At the r²SCAN+rVV10 level, ZnMnTe2 (zinc manganese telluride) (space group R3m, #160) shows a mean atomic volume of 29.5 Å³ per atom.

At the r²SCAN+rVV10 level, the (201) surface of La5IrPb2 (space group Pbam) shows an E_surf of 0.92 J m⁻².

At the r2SCAN level, a (100)-oriented surface of Bi3InTa4O16 (bismuth indium tantalum oxide) (space group P2, #3) shows an E_surf of 0.76 J m⁻².

According to r2SCAN, a neutral Y vacancy in YAg4Al2 (space group I4/mmm) (Y-rich) has a defect formation enthalpy ΔHf of 2.43 eV.

According to r2SCAN, Sc4S (scandium sulfide) (space group R-3m, #166) (remark: the magnetic order is undecided) has a highest magnetic moment on any atom of 0.54 μB, a saturation magnetization of 0.00 T, a Fermi-level spin polarization magnitude of 0.00 % and an energy by which FM order is favored over the best competing order of -4 meV per magnetic atom.

According to r²SCANh, CaMg28Cd2ZnO32 (space group I4/mmm) has a calculated band gap including spin-orbit coupling of 4.66 eV, a ρ_calc of 4.08 g/cc and an energy relative to competing phases of 51 meV/atom.

At the HSE06 level, Ba(OH)2·3H2O (space group Pnma, #62) shows a calculated electronic band gap of 6.62 eV.

At the RPBE level, a (10-14)-oriented surface of CaNbN2 (calcium niobium nitride) (space group R-3m, #166) (remark: on (10−14), N next to Ca, H to N) shows a RPBE dissociative adsorption energy of NH3 (adjacent fragments) of -0.46 eV.

According to DD-r²SCANH, pyrochlore Nd2Zr2O7 (remark: 4f levels left out) has a DD-r²SCANH Eg(min. direct) − Eg(fundamental) of 0.04 eV.

At the r2SCAN level, ZnIn2GeN4 (space group Pmn21, #31) shows a mean atomic volume of 13.4 Å³ per atom.

According to r²SCAN+rVV10, Rb3GeSe3(111) (space group C2/c, #15) has an E_surf of 0.38 J m⁻².

According to r2SCAN, Ti5Co2Zn4 (space group I4/mmm) has a ρ_calc of 6.41 g/cc, an energy relative to competing phases of 45 meV/atom, an atomization energy per atom of 3.80 eV per atom and a DOS(EF) of 0.43 per eV per atom.

According to r²SCAN+U, Sr3MoO6 (space group R-3) has a mean atomic volume of 15.9 Å³ per atom.

According to derived from HSE06, and from the study of doping limits (r²SCAN+rVV10, against HSE06's band edges), chalcopyrite LiInTe2 (space group I-42d, #122) has a doping-limit window width of 1.43 eV.

According to r2SCAN, Na at an interstitial site in gadolinium aluminum garnet (Gd3Al5O12) has a voltage for inserting one sodium atom of -4.47 V, a volume change on inserting one Na atom of 17.5 Å^3 and a net cell magnetic moment change ΔM for one added Na atom of 1 μB.

According to r2SCAN, the (103) surface of Ba5Bi5O13 (space group C2) has an E_surf of 0.43 J m⁻².

At the r2SCAN level, AlSiO3 (space group P-31m, #162) shows a shear modulus of 97 GPa and an elastic modulus of 244 GPa.

According to r2SCAN, a neutral Mg vacancy in Mg2GeSe4 (space group Pnma, #62) (Mg-rich limit) has a defect formation enthalpy ΔHf of 4.71 eV.

At the r2SCAN level, β-TiCu3(011) shows an E_surf of 2.01 J m⁻².

At the r²SCAN+rVV10 level, Sc2HfS4 (scandium hafnium sulfide) (space group Cmmm, #65) shows a mean atomic volume of 19.5 Å³ per atom.

At the the RPA on formation and cohesion (on r²SCAN's orbitals) level, TaW3 intermetallic (space group Fm-3m, #225) shows a formation energy in the random phase approximation of -0.08 eV per atom and a RPA atomization energy per atom of 8.42 eV per atom.

According to HSEsol, YIn31Te32S16 (space group Cm, #8) has a magnetization M of 0.00 Bohr magnetons per atom.

At the HSE06 level, A-type Y2O3 (space group P-3m1, #164) shows a calculated electronic band gap of 5.75 eV. As measured, Y2O3 (cubic, Ia-3) has a band gap of 5.6 eV.

At the r²SCAN+rVV10 level, RbNa3Tl intermetallic (space group Cmmm, #65) shows a lowest antisite pair formation energy of 0.19 eV.